Simulation summary

crystal	space group	method	mean Rb-site bond distance (CN = 14) [Å]
Rb2SnZn2Te4	C2/m	HSE06 hybrid DFT	4.076